Calculated properties

- bare monoclinic HfO2(-111), O atom (bonded to C, and to Hf of the surface; O-C 1.29 Å, O-surface Hf 2.13 Å) of intact adsorbed CoCp(CO)2, coverage 0.76 per nm²: PBEsol ΔSCF on r²SCAN+rVV10 geometries (remark: its lab check passed, but had no case like this) O 1s binding energy (referenced to the vacuum level of the adsorbate-free surface, calibrated to one measured line) 536.37 eV, binding energy offset of the oxygen 1s photoemission peak from the substrate's own peak 0.72 eV
- α-cristobalite SiO₂(101) slab bearing 4.9 single silanols (≡Si-OH) per square nanometer of surface, band of the symmetric N-C stretch of CH2 bonded to C and N (mixed with the rock of CH3 bonded to C; C-C stretch of CH3 bonded to C; one mode per cell) at the reacting site after the step O-H* + Hf(NEt2)4 → O-Hf(NEt2)3* + HNEt2, 1.6 nm² supercell: rev-vdW-DF2 (remark: not checked against measurements; the product may have lower forms) IIR per cell (E ⊥ surface) 3.5 km/mol
- gaseous MgCp(OSiMe3), name: (cyclopentadienyl)(trimethylsiloxo)magnesium: binary-encounter-Bethe (BEB) theory on Hartree-Fock orbitals with an ωB97M-V threshold (remark: this method missed its lab check) maximum total electron-impact ionization cross section 26.1 Å²
- gas-phase ligand exchange Ru(CH3)Cp(CO)2 + SiH3N(CH3)2 → Ru(N(CH3)2)Cp(CO)2 + SiH3CH3: ωB97M-V//ωB97X-D3(BJ) quantum tunnelling correction factor at 100 °C from the Eckart model for the highest transition state 1.1, quantum tunnelling correction factor at 200 °C from the Eckart model for the highest transition state 1, quantum tunnelling correction factor at 300 °C from the Eckart model for the highest transition state 1, quantum tunnelling correction factor at 400 °C from the Eckart model for the highest transition state 1